With HSE06, we obtain for CaYS2 (110) (space group P4/mmm) (t_film = 11.0 Å) (remark: doubtful: it includes the strain energy of another functional's geometry) a surface energy of 0.57 J/m2. Calculations on CoIn5 (100) (space group I4/mcm) (t_film = 6.9 Å) with SevenNet-0 (machine-learned potential) yield a surface energy of 0.34 J/m2. With r2SCAN+D3(BJ), we obtain for Sc3CP (110) (space group Cmcm) (t_film = 10.0 Å) a surface energy of 2.04 J/m2. Calculations on IrPd3 (100) (space group I4/mmm) (t_film = 7.8 Å) with vdW-DF-cx (remark: doubtful: it includes the strain energy of another functional's geometry) yield a surface energy of 2.40 J/m2. With TM, we obtain for RbMoTeO6 (11-20) (space group P312) (t_film = 5.3 Å) (remark: doubtful: it includes the strain energy of another functional's geometry) a surface energy of 0.39 J/m2. With PET-OMat-S (machine-learned potential), we obtain for Y2CrMoCSi2 (010) (space group Cm) (t_film = 5.6 Å) a surface energy of 1.95 J/m2. Calculations on YZn2Ge2 (001) (space group Cmcm) (t_film = 7.9 Å) with mBEEF (remark: doubtful: it includes the strain energy of another functional's geometry) yield a surface energy of 0.99 J/m2. Calculations on rock-salt NpSb (001) (t_film = 18.4 Å) with PBEsol+D3(BJ)-ATM (remark: doubtful: it includes the strain energy of another functional's geometry) yield a surface energy of 1.28 J/m2. With r²SCAN, we obtain for Zr3Ti3GeSi2 (10-10) (space group P-62m) (t_film = 18.2 Å) a surface energy of 2.45 J/m2. Calculations on Sc2S3 (001) (space group Fddd) (t_film = 16.4 Å) with LDA (remark: doubtful: it includes the strain energy of another functional's geometry) yield a surface energy of 0.69 J/m2. In the lab, the (110) surface of InP (F-43m) shows a surface energy of 0.86 J/m² ((110) face, fracture surface energy). Calculations on the (110) surface of zinc-blende InP (space group F-43m) (10.4 Å film) with r2SCAN+SOC (remark: doubtful: it includes the strain energy of another functional's geometry) yield a surface energy of 0.73 J/m2. With optPBE-vdW, we obtain for IrNi2Sb6 (10-11) (space group P-31m) (t_film = 11.3 Å) (remark: doubtful: it includes the strain energy of another functional's geometry) a surface energy of 0.89 J/m2. Calculations on La2Cr2CSi2 (100) (space group I4/mmm) (t_film = 6.0 Å) with r²SCAN (remark: doubtful) yield a surface energy of 1.14 J/m2. With LDA, we obtain for Ag8Ga (110) (space group I4/mmm) (t_film = 12.1 Å) (remark: doubtful: it includes the strain energy of another functional's geometry) a surface energy of 1.28 J/m2. Calculations on LiIrF6 (10-10) (space group R-3) (t_film = 4.5 Å) with PBEsol yield a surface energy of 0.13 J/m2. Calculations on Ca5Pd4Ag (110) (space group P4/mmm) (t_film = 9.9 Å) with r2SCAN+SOC (remark: doubtful: it includes the strain energy of another functional's geometry) yield a surface energy of 0.75 J/m2. With HSE06, we obtain for TiVMo2N4 (11-20) (space group P-6m2) (t_film = 7.0 Å) (remark: doubtful: it includes the strain energy of another functional's geometry) a surface energy of 2.84 J/m2. Calculations on Fe2Ni5 (001) (space group C2/c) (t_film = 12.7 Å) with MACE-MPA-0 (machine-learned potential) yield a surface energy of 2.63 J/m2. Calculations on NiAuIn4 (101) (space group P4/mmm) (t_film = 7.3 Å) with PBEsol yield a surface energy of 0.82 J/m2. Calculations on CaSnO3 (11-20) (space group R-3) (t_film = 5.5 Å) with HSE06 yield a surface energy of 1.14 J/m2. Calculations on the (11-20) surface of SrMg2Zn2In2 (space group R-3m) (9.2 Å film) with r²SCAN yield a surface energy of 0.76 J/m2. With PET-OMAD-S+D3(BJ) (machine-learned potential), we obtain for LiAlSe2 (010) (space group Pna21) (t_film = 8.3 Å) a surface energy of 0.71 J/m2. Calculations on Pd6CuZn2 (100) (space group Fmmm) (t_film = 8.0 Å) with HSE06 (remark: doubtful: it includes the strain energy of another functional's geometry) yield a surface energy of 1.44 J/m2. With HSE06, we obtain for CdSnGe2O6 (001) (space group C2/c) (t_film = 5.3 Å) (remark: doubtful: it includes the strain energy of another functional's geometry) a surface energy of 0.33 J/m2. With PET-OMAD-S (machine-learned potential), we obtain for the (110) surface of Zr5Ru (space group P4/mmm) (4.6 Å film) a surface energy of 1.35 J/m2. Calculations on Ta2WMn (001) (space group Pmma) (t_film = 8.8 Å) with LDA (remark: doubtful: it includes the strain energy of another functional's geometry) yield a surface energy of 3.32 J/m2. Calculations on the (10-10) surface of ZrOsAs (space group P-62m) (11.3 Å film) with PET-OMAD-S (machine-learned potential) yield a surface energy of 2.19 J/m2. With HISS, we obtain for Hf6MnZn5 (001) (space group Immm) (t_film = 13.7 Å) (remark: doubtful: it includes the strain energy of another functional's geometry) a surface energy of 2.02 J/m2. With HSE06, we obtain for In2PSb (110) (space group I-42d) (t_film = 8.8 Å) a surface energy of 0.51 J/m2. Calculations on the (001) surface of TiAl12 (space group Im-3) (11.4 Å film) with MS1 (remark: doubtful: it includes the strain energy of another functional's geometry) yield a surface energy of 1.01 J/m2. Calculations on Mg8SiSn3 (111) (space group Pm-3m) (t_film = 11.5 Å) with OFR2 (remark: doubtful: it includes the strain energy of another functional's geometry) yield a surface energy of 0.56 J/m2. When MgO (Fm-3m) is measured, the mean surface energy is 1 J/m² (298 K). With HSE06, we obtain for MgO (11-20) (space group P63mc) (t_film = 8.1 Å) a surface energy of 1.42 J/m2.